Computed values

We ran DFT (PBEsol) on tungsten molybdenum chromium nitride (W2MoCrN4) in P-3m1 (uniaxial [0001] strain of -2%) (remark: doubtful) and found that its strain energy per atom is 8.447 meV atom⁻¹ and its σ (uniaxial, tension positive) is -14.45 GPa.
We ran DFT (PBEsol) on the Sr-Co-Ag compound Sr2CoAg in P4/mmm and found that its net spin moment is 0.17 μB/atom.
We ran WC on niobium telluride (Nb3Te4) in P63/m and found that its mean density of states in a window of roughly ±0.4 eV centred on E_F is 0.492 states/eV per atom.
When magnesium cadmium oxide (Mg5CdO6) in Cm (fixed Mg5ZnO6 cell) is calculated with DFT (LDA), the orientationally averaged effective hole mass (harmonic average) is 2.829 mₑ.
We ran DFT (PBEsol) on Zr2CN in P-1 and found that its mean density of states in a window of roughly ±0.4 eV centred on E_F is 0.257 states/eV per atom.
We ran PET-MAD-S 1.6 (machine-learned potential) on the Ru-Cu-Al compound RuCu3Al8 in C222 (remark: without LO-TO splitting) and found that its highest optical phonon frequency at Γ is 365 cm⁻¹.
We ran DFT (PBE) on BaSrHf2O6 in Fm-3m and found that its average volume per atom is 14.6 Å³ per atom.
We ran LAK on sudburyite (PdSb) in P63/mmc and found that its mean density of states in a window of roughly ±0.2 eV centred on E_F is 0.434 states/eV per atom.
When TiSi3O8 in C2 is calculated with DFT (PBEsol), the average volume per atom is 17.4 Å³ per atom.
We ran MACE-MPA-0 (machine-learned potential) on Ca2TaO4 in Cmce and found that its average volume per atom is 13.7 Å³ per atom.
When CuGaF2Cl2 in P4mm is calculated with PBE+D2, the computed band-gap energy is 0.00 eV.
We ran DFT (PBEsol) on CdHg4S4Te in R3m and found that its average volume per atom is 27.5 Å³ per atom.
When platinum zinc germanide (PtZnGe2) in P-3m1 is calculated with DFT (PBE), the ρ is 9.018 g/cm3, the ⟨d_NN⟩ is 2.588 Å, the a-axis length is 4.087 Å, the cell length c is 5.164 Å and the mean bond length between the Ge site and its 6 nearest neighbours is 2.696 Å.
When cadmium mercury selenide (Cd3HgSe4) in Cmmm is calculated with DFT (PBEsol), the average volume per atom is 22.8 Å³ per atom.
We ran DFT (PBE) on strontium magnesium sulfide (SrMgS2) in R-3m and found that its a-axis length is 3.995 Å, its cell length c is 19.55 Å, its ρ is 3.245 g/cm3, its ⟨d_NN⟩ is 2.766 Å, its shortest Mg–neighbor distance in the first coordination shell is 2.702 Å and its largest Mg–ligand distance in the first coordination shell is 2.702 Å.
We ran MACE-MPA-0 (machine-learned potential) on potassium magnesium yttrium nitride (KMgYN2) in P-4m2 and found that its average volume per atom is 21.1 Å³ per atom.
We ran DFT (PBEsol) on the Na-In compound NaIn3 in Pm-3m and found that its ρ is 6.165 g/cm3, its ⟨d_NN⟩ is 3.271 Å, its a-axis length is 4.626 Å and its mean bond length between the In site and its 12 nearest neighbours is 3.271 Å.
When the Fe-Co-Ni compound FeCoNi2 in Pmma (ε_biax = -1.6% in the (001) plane) is calculated with DFT (PBEsol), the net spin moment is 1.34 μB/atom.
When WMo3S4Se4 in Pm (+2% biaxial strain in (001), no Poisson relaxation) is calculated with DFT (PBE), the orientationally averaged effective hole mass (harmonic average) is 0.804 mₑ.
When the Er-Ho-Co-Al compound ErHoCoAl5 in R3m is calculated with DFT (PBE), the a-axis length is 6.130 Å and the cell length c is 41.10 Å.
We ran DFT (PBEsol) on T1-phase NaNbO3 (ε_biax = -4.5% in the (001) plane) (remark: doubtful) and found that its orientationally averaged effective hole mass (harmonic average) is 2.159 mₑ.
When titanium oxide (TiO2) in Fd-3m (+3% biaxial strain in (001), no Poisson relaxation) is calculated with DFT (PBE), the ⟨d_NN⟩ is 1.856 Å, the shortest Ti–neighbor distance in the first coordination shell is 1.856 Å and the largest Ti–ligand distance in the first coordination shell is 1.856 Å.
When a sheet of MoS2 (+1% uniaxial strain along a shortest lattice vector) is calculated with RPBE, the orientationally averaged effective hole mass (harmonic average) is 2.504 mₑ, the strain energy per atom is 0.951 meV atom⁻¹ and the σ_2D (uniaxial, tensile positive) is 1.132 N/m.
We ran PBE+SOC on an isolated sheet of zirconium tin selenide (ZrSnSe4) (biaxial strain ε_∥ = +0.8%) and found that its mean density of states in a window of roughly ±0.2 eV centred on E_F is 0.202 states/eV per atom.